Mn₄Co₃CdO₁₂ (space group Im3̄) by r2SCAN → net spin moment 1.0 μ_B/atom
ZrWS₂Te₂ (space group P6̄m2), +1.5% isotropic strain within the (0001) plane by r2SCAN → computed bandgap 0.0 eV
MnS (space group I4̄m2), -1.5% isotropic strain within the (001) plane by PBE → net spin moment 0.0 μ_B/atom
Al₂Co₃Hf (space group P6/mmm) by revPBE → density of states within about 0.2 eV of the Fermi energy 0.895 states/eV per atom, spin polarization around the Fermi energy -46.37 %, highest spin magnetic moment among all atomic sites 0.364 μ_B
Ta₂AlLaO₈ (space group P2) by MACE-MPA-0 (machine-learned potential) → lowest zone-center optical phonon frequency (negative if imaginary) 32.52 cm⁻¹
AlCr₂As (space group P2₁) by PBEsol → V/N 13 Å³/atom
SnSi2 (space group I-4m2), -0.8% biaxial strain in the (110) plane by PET-MAD-S 1.6 (machine-learned potential) (remark: without LO-TO splitting) → maximum zone-center phonon frequency (no LO-TO splitting) 447 cm⁻¹
AlGaAsSb (space group Pmm2) by PBE → a-axis length 4.229 Å, b 4.237 Å, length of lattice vector c 5.987 Å, calculated density 4.541 g cm⁻³, mean nearest-neighbour distance 2.559 Å